First-principles data

monoclinic SnHgAg₂Te₂S₂ in #5 by r²SCAN+rVV10 → ΔHf -0.21 eV/atom
Ti6InGa in P-6m2, (0001) surface by r2SCAN meta-GGA → surface energy γ 1.67 J m-2
orthorhombic AgSbS₂ in #62 by a learned potential, on slabs that it relaxed and DFT didn't → Wulff-averaged surface energy from slabs optimized by a machine learning interatomic potential without DFT relaxation 0.39 J m-2, percentage area of the dominant form in the equilibrium habit, from slabs optimised with a machine-learned interatomic potential and not DFT 37 %, equilibrium crystal shape (ECS) flatness (slabs relaxed by ML potential, not DFT) 1.07, elongation of the Wulff construction from slabs optimized with a machine learning interatomic potential but not with DFT 1.06, equilibrium morphology sphericity (slabs optimised by ML potential, not by DFT) 0.93
monoclinic Ti₂₂N₂₉ in #12 by r2SCAN meta-GGA → ρ 4.61 g/cm^3, formation energy ΔEcp relative to the most competing phases 73 meV/atom, atomisation energy per atom 6.39 eV/atom, D(EF) 0.06 per eV per atom